First-principles data

PBE gives an Al$_{2}$Pd$_{3}$(110) slab (space group I4/mmm) (d$_{slab}$ = 4.4 Å) an E$_{vac}$ − E$_{F}$ of 4.6 eV.
PBEsol gives a NbPSe(100) slab (space group Immm) (d$_{slab}$ = 5.1 Å) an E$_{vac}$ − E$_{F}$ of 4.5 eV.
LDA gives the (10-10) surface of breithauptite (NiSb) (space group P63/mmc) (13.7 Å film) an E$_{vac}$ − E$_{F}$ of 4.7 eV.
PBEsol predicts that an YSc$_{2}$N$_{3}$(10-10) slab (space group P-3m1) (d$_{slab}$ = 5.6 Å) has an E$_{vac}$ − E$_{F}$ of 3.8 eV.